Calculated properties

r2SCAN meta-GGA run on interface between VPt3 and GaN (000-1) finished: γ_int = 1.39 J/m2
r2SCAN meta-GGA run on TaRh3 on diamond(001) finished: γ_int = 4.35 J/m2
r2SCAN meta-GGA run on interface between ZrRh3 and ZnO (000-1) finished: γ_int = -0.81 J/m2
r2SCAN meta-GGA run on interface between ZrZn and AlN (000-1) finished: γ_int = 1.80 J/m2
r2SCAN meta-GGA run on interface between NbNi3 and SiGe (110) finished: γ_int = 0.40 J/m2
r2SCAN meta-GGA run on interface between ZrAs and AlGaN2 (000-1) finished: γ_int = 0.16 J/m2
r2SCAN meta-GGA run on TiB2 on Si(111) finished: γ_int = 2.06 J/m2
r2SCAN meta-GGA run on interface between IrSi and Si (001), with Sn segregation finished: γ_int = 1.25 J/m2
r2SCAN meta-GGA run on MoB on c-BN(001) finished: γ_int = 5.42 J/m2
r2SCAN meta-GGA run on interface between TaCr2 and ZnO (000-1) finished: γ_int = -1.26 J/m2
r2SCAN meta-GGA run on interface between Mo2N and SiGe (110) finished: γ_int = 1.27 J/m2
r2SCAN meta-GGA run on interface between Nb3Ge and 3C-SiC (110) finished: γ_int = 1.62 J/m2